Crystal, Symmetry, Case, Method, Remark, Result
Ba2YTaO6, I4/m, -, r2SCANh, -, net spin moment 0.00 μ_B/atom
monoclinic NdCI, "C2/m, No. 12", (001)-oriented surface, r2SCAN+rVV10, -, surface energy γ 0.12 J/m2
tetragonal CuMg4, "P4/nbm, No. 125", -, r2SCAN meta-GGA, -, average volume per atom 21.0 Å3/atom
Sc2RuAu, Fm-3m, (331) surface, r2SCAN meta-GGA, -, surface energy γ 1.56 J/m2
orthorhombic GaCa2PS5, "Pnma, No. 62", NSP calculation, r2SCAN+rVV10, -, average volume per atom 21.6 Å3/atom
tetragonal InCs4I5, "P4, No. 75", (201)-oriented surface, r2SCAN+rVV10, -, surface energy γ 0.22 J/m2
monoclinic Pd5P, "C2/m, No. 12", -, r2SCAN meta-GGA, -, net spin moment 0.00 μ_B/atom
orthorhombic Ba2SeO5, "Pnma, No. 62", -, "diffusion Monte Carlo on cohesion (with LDA's fixed nodes, against r2SCAN)", -, diffusion Monte Carlo correction to the cohesive energy -0.11 eV per atom
orthorhombic CH4O2N2, "P2_12_12_1, No. 19", -, r2SCAN+D4, -, E_form -0.62 eV per atom
tetragonal AlFe5Si4, "P4/mmm, No. 123", -, "r2SCAN+DMFT at 600 K with a fixed double counting, paramagnetic", -, "Eg (DMFT, paramagnetic) 0.0 eV; m*/m_band (DMFT) 1.20; DMFT electronic specific heat coefficient per formula unit 4.3 mJ/(mol K²); DMFT local moment μ_loc (instantaneous) 1.516 Bohr magnetons; long-lived local magnetic moment (DMFT) 0.01 Bohr magnetons"
triclinic Rb2Sb2Te5, "P-1, No. 2", -, r2SCAN+rVV10, -, modulus of elasticity in shear 7 GPa; elastic modulus 17 GPa
triclinic MgCrVP2O8F2, "P-1, No. 2", -, derived from the RPA on the spins' coupling (on r2SCAN+U's orbitals), too small to rank the orders, magnitude of the RPA energy difference between FM and the most stable non-FM spin configuration 0.7 meV per magnetic atom